DFT (PBEsol) predicts that a (100)-oriented Cd₂S₃Zn surface (Pmn2₁, #31) (8.0 Å film) has a VBM depth below vacuum of 6.0 eV.